Calculated properties

When RuNiCr₂ [P4/mmm, No. 123] is calculated with r2SCAN meta-GGA, the states at the Fermi level is 1.08 per eV per atom.